cesium tetrafluoromanganate(II) (Cs2MnF4) (space group Fmmm, #69)
functional: PBEsol
remark: doubtful
hole mass (harmonic mean over directions): 6.837 m_e

RbGeCl3 (space group Amm2)
functional: WC
hole mass (harmonic mean over directions): 0.173 m_e

F5GaZn (space group Immm, #71), +1.5% strain applied along the [100] axis
functional: PBEsol
hole mass (harmonic mean over directions): 1.907 m_e
uniaxial stress, positive in tension: 3.338 GPa

ordered Cd0.5Zn0.5Se0.75Te0.25 (space group C2, #5)
functional: vdW-DF-cx
hole mass (harmonic mean over directions): 0.185 m_e

Nb2O10TaV (space group Cm, #8), pressure: 6 GPa
functional: PBEsol
hole mass (harmonic mean over directions): 1.746 m_e

Ga3N8Y5 (space group C222, #21)
functional: r2SCAN
hole mass (harmonic mean over directions): 0.462 m_e
median energy of the optical transitions: 5.569 eV

ordered MgS0.5Se0.5 (space group P3m1, #156)
functional: PBEsol
hole mass (harmonic mean over directions): 0.642 m_e
shear modulus (Hill average): 16.08 GPa
Young's modulus (Hill average): 43.78 GPa
elastic constant C11: 76.63 GPa
elastic constant C12: 45.05 GPa

ZrSnSe2S2 (space group P-4), +2.4% biaxial strain in the (110) plane, other dimensions held
functional: r2SCAN
remark: doubtful
hole mass (harmonic mean over directions): 2.581 m_e

C7H6ClN3O4S2 (space group P1), +1.5% biaxial strain in the (001) plane, other dimensions held
functional: LDA
remark: doubtful
hole mass (harmonic mean over directions): 6.851 m_e

F6Fr2Ni (space group Fm-3m, #225), (001)-plane biaxial strain: +1.5%, cell clamped out of plane
functional: r2SCAN
hole mass (harmonic mean over directions): 3.183 m_e

15R-SiC (space group R3m), +0.8% uniaxial strain along [1-100]
functional: OFR2
hole mass (harmonic mean over directions): 0.732 m_e
observed: unstrained SiC (alpha, wurtzite, P63mc): hole mass 1 m_e (300 K)

ordered CdS0.5Se0.5 (space group P3m1, #156)
functional: PBEsol
hole mass (harmonic mean over directions): 0.221 m_e
shear modulus (Hill average): 15.91 GPa
Young's modulus (Hill average): 43.63 GPa
elastic constant C11: 78.97 GPa
elastic constant C12: 48.14 GPa

Cd3HgZn4Te8 (space group R3m)
functional: r2SCAN
hole mass (harmonic mean over directions): 0.253 m_e

Au2KP (space group I-42d, #122), ε_biax = +0.75% in the (001) plane
functional: TPSS
remark: doubtful
hole mass (harmonic mean over directions): 0.264 m_e
energy relative to the unstrained cell: 0.218 meV/atom
mean in-plane stress, positive in tension: 0.169 GPa

Ca3Cu2Mg2P4 (space group P-3m1, #164)
functional: LDA+SOC
remark: doubtful: the gap is so narrow that the bands may be inverted
hole mass (harmonic mean over directions): 0.210 m_e

AgAsGa3PSe2 (space group P2, #3), P2 atomic arrangement
functional: r2SCAN
hole mass (harmonic mean over directions): 0.226 m_e
energy relative to the Pmm2 order: -1.676 meV/atom

C4H12CuN2O4 (space group P2_1/c, #14), pressure: 0.5 GPa
functional: PBEsol+U+SOC
remark: doubtful
hole mass (harmonic mean over directions): 4.451 m_e

N4SrTi2Zn (space group P4mm, #99)
functional: r2SCAN
hole mass (harmonic mean over directions): 0.433 m_e

CH6BF4N3 (space group R3m, #160), pressure: 2 GPa
functional: GLLB-SC
remark: doubtful
hole mass (harmonic mean over directions): 4.385 m_e

ordered In0.75Ga0.25Te, 2D sheet, uniaxially strained by -0.75% along a shortest lattice vector
functional: LDA
hole mass (harmonic mean over directions): 2.516 m_e

F6K2LaNa (space group I4/m, #87), ε_biax = +0.75% in the (001) plane
functional: HSE06
remark: doubtful
hole mass (harmonic mean over directions): 4.471 m_e

C6H8Al2O4 (space group P-1)
functional: HSE06+D3(BJ)
remark: doubtful
hole mass (harmonic mean over directions): 1.154 m_e

RbIBr2 (space group R-3m), on the lattice of KIBr2
functional: PBEsol
hole mass (harmonic mean over directions): 1.603 m_e

AsCl6Ga (space group R-3, #148)
functional: r2SCAN
remark: doubtful
hole mass (harmonic mean over directions): 1.472 m_e

gallium(II) chloride (GaCl2) (space group Cm, #8)
functional: mTASK
hole mass (harmonic mean over directions): 0.882 m_e

Nb6O16Pb (space group Amm2, #38)
functional: PBEsol
remark: doubtful
hole mass (harmonic mean over directions): 1.951 m_e

ordered Ge0.5Sn0.5Se0.5Te0.5 (space group P6_3mc, #186)
functional: GLLB-SC
hole mass (harmonic mean over directions): 0.517 m_e

InGa2BAs4 (space group P-4m2)
functional: LDA
remark: doubtful: the gap is so narrow that the bands may be inverted
hole mass (harmonic mean over directions): 0.056 m_e

K2Se5 (space group C2/m), at 4 GPa
functional: LDA
hole mass (harmonic mean over directions): 0.339 m_e

ordered Sn0.2Si0.8C (space group R3m, #160)
functional: GFN1-xTB (tight binding)
hole mass (harmonic mean over directions): 1.156 m_e
shear modulus (Hill average): 121.5 GPa
Young's modulus (Hill average): 303.2 GPa
elastic constant C11: 396.7 GPa
elastic constant C12: 128.3 GPa

strontium indate (SrIn2O4) (space group I4/mmm, #139)
functional: LDA
hole mass (harmonic mean over directions): 1.606 m_e

double perovskite GeLa2MgO6, (0001)-plane biaxial strain: -3%, cell clamped out of plane
functional: HSE06
remark: doubtful
hole mass (harmonic mean over directions): 1.632 m_e